* amorphous InGaZnO4 generated with a cooling rate of 3 K/ps, Ga atom (bonded to 5 O; 3.51 Å from the defect) at interstitial H (charge -1; as a hydroxyl; nearest metals Ga at 2.4 Å, In at 2.5 Å, In at 2.8 Å, In at 3.2 Å and Zn at 3.3 Å): r2SCAN meta-GGA (remark: not checked against measurements; a learned potential made the glass; it may ionize in a larger cell; metals trap two of the electrons, and in HSE06 such forms are almost never as stable as charge +1; includes a lasting rearrangement of the glass; without the cell's charged background, about 0.2 eV higher per unit of positive charge; with the core hole its sign may differ) initial-state chemical shift of the Ga 1s binding energy from its mean in the defect-free film -0.07 eV, initial-state chemical shift of the Ga 1s XPS binding energy from the same atom's defect-free value 0.05 eV